Fe<sub>2</sub>NiB in I-4, -0.5% uniaxial strain along [001]
functional: DFT-r2SCAN
a-axis lattice constant: 8.552 Å
length of lattice vector c: 4.212 Å
D<sub>calc</sub>: 7.813 g/cm^3
average nearest-neighbour interatomic distance: 2.129 Å
shortest B–neighbor distance in the first coordination shell: 2.111 Å
maximum distance from B to its first-shell neighbors: 2.234 Å

LaInS<sub>2</sub> in R-3m, -1.5% biaxial strain in the (0001) plane
functional: DFT-HSE06
ε<sub>⊥</sub> (normal to the (0001) plane): 1.254 %

WFeRu<sub>6</sub> in P4/mmm, +2.25% shear strain between [001] and [110]
functional: DFT-PBEsol
remark: not the ground state
density of states N(E) averaged over approximately E<sub>F</sub> ± 0.4 eV: 1.124 states/eV per atom
maximum spin magnetic moment on a single atom: 1.768 μ_B
elastic strain energy: 4.550 meV atom⁻¹
shear stress: 4.849 GPa

cubic BaZrO<sub>3</sub> in Pm-3m, -3% biaxial strain in the (110) plane
functional: DFT (LDA)
hole effective mass (harmonic mean over directions): 1.226 m0